## Pb segregated at the Σ5 (310)[001] symmetric tilt grain boundary in fcc Cu, A = 0.81 nm² per solute
RPBE results
remark: only its sign in r2SCAN was checked against measurements
change in Griffith work of interfacial separation per solute atom (Rice-Wang, negative if embrittling), solute at the energetically preferred site on either fracture surface: -1.05 eV

## C at the coincidence interface of Ir(111) with Ti-terminated TiN(111), one solute atom per 1.02 nm², matched at 16:13 surface cells, rotated by 13.9°, TiN strained by 0.8% and 0.8%
DFT (PBEsol) results
remark: the same calculation in r2SCAN missed its lab check; an idealized interface, with no sites tried inside the TiN; the conductor would break within itself first
solute-induced change in the work of separation per solute atom in the Rice-Wang model, solute on the TiN side after fracture (negative = embrittling): -0.17 eV

## Mg segregant at the Ta-terminated Cu(111)/WC-type TaN(0001) coincidence interface, 1 solute per 0.66 nm², 4:3 surface unit cell match, twist angle 30°, TaN strain -0.6% and -0.6%
DFT (PBEsol) results
remark: the same calculation in r2SCAN missed its lab check; an idealized interface, with no sites tried inside the TaN; the conductor would break within itself first
Rice-Wang change in work of separation per solute atom, solute on the Cu fracture surface (negative if embrittling): -0.60 eV

## silicon at the (112̄2)[11̄00] symmetric tilt grain boundary in hcp ruthenium, A = 0.95 nm² per solute
RPBE results
remark: only its sign in r2SCAN was checked against measurements
change in Griffith work of interfacial separation per solute atom (Rice-Wang, negative if embrittling), solute at the energetically preferred site on either fracture surface: -1.17 eV

## P substituting for Ru at the Σ5 (210)[001] symmetric tilt grain boundary in CsCl-type RuAl, one solute atom per 1.19 nm²
DFT (PBEsol) results
remark: not checked against measurements
change in Griffith work of interfacial separation per solute atom (Rice-Wang, negative if embrittling), solute at the energetically preferred site on either fracture surface: -1.17 eV

## P at the Σ11 (113)[1-10] symmetric tilt grain boundary in fcc Rh, one solute atom per 0.84 nm²
DFT (r2SCAN) results
remark: only its sign was checked against measurements
change in Griffith work of interfacial separation per solute atom (Rice-Wang, negative if embrittling), solute at the energetically preferred site on either fracture surface: -1.74 eV
Δ(2γ_int), solute at its most stable site on either fracture surface: -0.33 J m-2

## Cu substituting for Al at the Σ5 (310)[001] symmetric tilt grain boundary in CsCl-type NiAl, one solute atom per 0.78 nm²
RPBE results
remark: not checked against measurements
change in Griffith work of interfacial separation per solute atom (Rice-Wang, negative if embrittling), solute at the energetically preferred site on either fracture surface: 0.07 eV

## Ti at the Mo Σ3 (111) symmetric tilt GB with [11̄0] tilt axis (bcc), A = 0.69 nm² per solute
DFT (r2SCAN) results
remark: only its sign was checked against measurements
change in Griffith work of interfacial separation per solute atom (Rice-Wang, negative if embrittling), solute at the energetically preferred site on either fracture surface: -0.20 eV
Δ(2γ_int), solute at its most stable site on either fracture surface: -0.05 J m-2

## interstitial C at the coincidence interface of RuAl(110) with Ta-terminated WC-type TaN(0001), 1 solute per 1.51 nm², 6:10 surface unit cell match, twist angle 24.7°, TaN strain 1.6% and -0.5%
DFT (r2SCAN) results
remark: this method missed its lab check; an idealized interface, with no sites tried inside the TaN; a lower, rearranged form isn't counted; the host has moments that may be an artifact; the conductor would break within itself first
solute-induced change in the work of separation per solute atom in the Rice-Wang model, solute on the TaN side after fracture (negative = embrittling): -0.49 eV
change in ideal work of separation per unit area on solute segregation, solute remaining on the TaN surface: -0.05 J m-2

## interstitial C at the coincidence interface of NiAl(110) with two sheets of graphene, solute density one per 1.04 nm², 9:20 coincidence cell, 30° rotation, graphene strained by 0.8% and -1.2%
RPBE+D4 results
remark: the same calculation in r2SCAN missed its lab check; an idealized interface, with no sites tried inside the graphene
solute-induced change in the work of separation per solute atom in the Rice-Wang model, solute on the NiAl side after fracture (negative = embrittling): 0.06 eV

## Si at the coincidence interface of Ru(0001) with Si-terminated 3C-SiC(111), 1 solute per 0.76 nm², 4:3 surface unit cell match, twist angle 30°, SiC strain 1.4% and 1.4%
DFT (PBEsol) results
remark: the same calculation in r2SCAN missed its lab check; an idealized interface, with no sites tried inside the SiC
Rice-Wang change in work of separation per solute atom, solute on the Ru fracture surface (negative if embrittling): -0.78 eV

## Co at the coincidence interface of Cu(111) with Ti-terminated TiN(111), one solute atom per 0.66 nm², matched at 4:3 surface cells, rotated by 30°, TiN strained by -2.4% and -2.4%
DFT (PBEsol) results
remark: the same calculation in r2SCAN missed its lab check; an idealized interface, with no sites tried inside the TiN; the conductor would break within itself first
solute-induced change in the work of separation per solute atom in the Rice-Wang model, solute on the TiN side after fracture (negative = embrittling): 0.54 eV

## B substituting for Si at the coincidence interface of tetragonal MoSi2(110) with β-Si3N4(0001), one solute atom per 0.53 nm², matched at 3:1 surface cells, rotated by 29.9°, Si3N4 strained by 3.1% and 2.8%
RPBE results
remark: the same calculation in r2SCAN missed its lab check; an idealized interface, with no sites tried inside the Si3N4; the fracture surfaces are metastable
solute-induced change in the work of separation per solute atom in the Rice-Wang model, solute on the MoSi₂ side after fracture (negative = embrittling): 0.43 eV

## Co segregant at the Ta-terminated Rh(111)/WC-type TaN(0001) coincidence interface, 1 solute per 1.00 nm², 16:13 surface unit cell match, twist angle 13.9°, TaN strain 1.5% and 1.5%
DFT (PBEsol) results
remark: the same calculation in r2SCAN missed its lab check; an idealized interface, with no sites tried inside the TaN; the conductor would break within itself first
solute-induced change in the work of separation per solute atom in the Rice-Wang model, solute on the TaN side after fracture (negative = embrittling): 0.14 eV

## K segregated at the Σ7 (321)[1̄11] symmetric tilt grain boundary in fcc Au, A = 0.95 nm² per solute
DFT (r2SCAN) results
remark: only its sign was checked against measurements
solute-induced change in the work of separation per solute atom in the Rice-Wang model, solute staying where cleavage leaves it (negative = embrittling): -1.50 eV
Δ(2γ_int), solute left at its as-cleaved site: -0.25 J m-2

## S substituting for Co at the coincidence interface of Si-terminated CoSi2(111) with two sheets of graphene, solute density one per 1.10 nm², 3:7 coincidence cell, 10.9° rotation, graphene strained by 0.1% and 0.1%
rev-vdW-DF2 results
remark: the same calculation in r2SCAN missed its lab check; an idealized interface, with no sites tried inside the graphene
solute-induced change in the work of separation per solute atom in the Rice-Wang model, solute on the CoSi₂ side after fracture (negative = embrittling): -0.38 eV

## interstitial C at the coincidence interface of Si-terminated CoSi2(111) with N-terminated wurtzite AlN(000-1), 1 solute per 1.10 nm², 9:13 surface unit cell match, twist angle 13.9°, AlN strain 0.7% and 0.7%
DFT (PBEsol) results
remark: the same calculation in r2SCAN missed its lab check; an idealized interface, with no sites tried inside the AlN; the conductor would break within itself first; includes a transfer of charge that parted faces wouldn't have
solute-induced change in the work of separation per solute atom in the Rice-Wang model, solute on the AlN side after fracture (negative = embrittling): -3.15 eV

## silicon substituted for nickel at the coincidence-site-lattice (CSL) interface of NiAl(110) and Ru(0001), Γ = 1/0.93 atoms/nm², 8:15 interface supercell, twisted by 30°, Ru lattice strained -0.2% and -2.2%
RPBE results
remark: the same calculation in r2SCAN missed its lab check; an idealized interface, with no sites tried inside the Ru; the conductor would break within itself first
solute-induced change in the work of separation per solute atom in the Rice-Wang model, solute on the NiAl side after fracture (negative = embrittling): 0.63 eV

## interstitial F at the coincidence interface of C54 TiSi2(001) with two sheets of graphene, one solute atom per 0.59 nm², matched at 1:4 surface cells, rotated by 0.1°, graphene strained by -2.8% and -3.4%, with a the shortest axis and c the longest
RPBE+D4 results
remark: the same calculation in r2SCAN missed its lab check; an idealized interface, with no sites tried inside the graphene
Rice-Wang cohesion enhancement per segregant atom on the graphene fracture face (negative values indicate embrittlement): 2.54 eV

## Si-site As at the symmetric tilt grain boundary with (103) boundary plane and [010] tilt axis in C11b WSi₂, A = 1.00 nm² per solute
RPBE results
remark: not checked against measurements
change in Griffith work of interfacial separation per solute atom (Rice-Wang, negative if embrittling), solute at the energetically preferred site on either fracture surface: -1.30 eV

## interfacial S in the Mo(110)/Si₃N₄(0001) coincidence interface (beta polymorph of Si₃N₄), 1 solute per 1.05 nm², 15:2 surface unit cell match, twist angle 19.5°, Si₃N₄ strain 3.6% and 1.5%
DFT (PBEsol) results
remark: the same calculation in r2SCAN missed its lab check; an idealized interface, with no sites tried inside the Si3N4; the fracture surfaces are metastable; includes a transfer of charge that parted faces wouldn't have
solute-induced change in the work of separation per solute atom in the Rice-Wang model, solute on the Si₃N₄ side after fracture (negative = embrittling): -0.59 eV

## P occupying a Cu site at the coincidence-site-lattice Σ5 (310)[001] symmetric tilt boundary in θ-CuAl₂, A = 0.91 nm² per solute
DFT (r2SCAN) results
remark: not checked against measurements
solute-induced change in the work of separation per solute atom in the Rice-Wang model, solute staying where cleavage leaves it (negative = embrittling): -0.76 eV
Δ(2γ_int), solute left at its as-cleaved site: -0.13 J m-2
ΔE_seg,surf vs substitutional site in bulk CuAl₂, as-cleaved solute position, negative if bound: -1.22 eV

## interstitial C at the Σ3 (112)[1-10] symmetric tilt grain boundary in L12 Al3Sc, one solute atom per 1.64 nm²
DFT (PBEsol) results
remark: not checked against measurements; the cut leaves faces that lie above the crystal's plain ones
change in Griffith work of interfacial separation per solute atom (Rice-Wang, negative if embrittling), solute at the energetically preferred site on either fracture surface: -0.32 eV

## interstitial O at the coincidence interface of C54 TiSi2(001) with Ti-terminated TiN(111), one solute atom per 1.38 nm², matched at 7:19 surface cells, rotated by 4.2°, TiN strained by -3.1% and -3.6%, with a the shortest axis and c the longest
DFT (r2SCAN) results
remark: this method missed its lab check; an idealized interface, with no sites tried inside the TiN; may not be fully relaxed; the host has moments that may be an artifact; the interface was relaxed in a higher electronic state; the conductor would break within itself first
solute-induced change in the work of separation per solute atom in the Rice-Wang model, solute on the TiSi₂ side after fracture (negative = embrittling): -0.23 eV
change in ideal work of separation per unit area on solute segregation, solute remaining on the TiSi₂ surface: -0.03 J m-2